First-principles data

We ran LDA on a Cd-on-Zn substitution (CdZn) (next to 8 Sc and 6 Zn) in tetragonal Sc5FeZn4 [P4/mmm, No. 123] (substituted fraction x = 1/16) (remark: doubtful: it includes the strain energy of another functional's geometry) and found that its substitution energy is 0.2 eV.

We ran PBEsol on a Co-on-Ni substitution (CoNi) in tetragonal TiTaNiAu [P4mm, No. 99] (substituted fraction x = 1/8) and found that its substitution energy is 0.2 eV.

When a Be-on-Si substitution (BeSi) in tetragonal Hf3Si2 [P4/mbm, No. 127] (substituted fraction x = 1/12) is calculated with HSE06 (remark: doubtful: it includes the strain energy of another functional's geometry), the substitution energy is 1.9 eV.

We ran HSE06 on a S-on-F substitution (SF) (next to 1 Zn) in tetragonal Fr2ZnF4 [I4/mmm, No. 139] (substituted fraction x = 1/20) (remark: doubtful: it includes the strain energy of another functional's geometry) and found that its substitution energy is 5.5 eV.

We ran rVV10 on Y substituting for Ba in BaH5O3Cl [P4/nmm] (1 in 4) and found that its substitution energy is 2.6 eV.

We ran optB88-vdW on a Ga-on-Ge substitution (GaGe) (next to 2 Ge and 2 Si) in monoclinic Sn2Ge3Si7 [Cm, No. 8] (substituted fraction x = 1/9) (remark: doubtful: it includes the strain energy of another functional's geometry) and found that its substitution energy is 0.2 eV.

We ran r2SCAN+D3(BJ) on a Cu-on-Cd substitution (CuCd) in tetragonal MgCdZn2O4 [I-4, No. 82] (substituted fraction x = 1/5) and found that its substitution energy is 1.7 eV.

We ran HSE06 on Re substituting for Li in Li2O [Fm-3m] (1 in 32) and found that its substitution energy is 8.3 eV.

We ran HSE06 on Au substituting for Zn in Zr4ZnInC2 [P-6m2] (1 in 4) and found that its substitution energy is -0.5 eV.

When a P-on-Bi substitution (PBi) in trigonal Hf3Zr3ZnBi2 [P31m, No. 157] (substituted fraction x = 1/12) is calculated with r2SCAN, the substitution energy is -1.5 eV.

We ran r2SCAN on a Pd-on-Mn substitution (PdMn) in cubic MnCo2Sn [Fm-3m, No. 225] (substituted fraction x = 1/8) and found that its substitution energy is 0.7 eV.

When a Si-on-Te substitution (SiTe) (6-fold site) in rhombohedral Bi2Te3 [R-3m, No. 166] (substituted fraction x = 1/21) is calculated with rVV10, the substitution energy is 2.7 eV.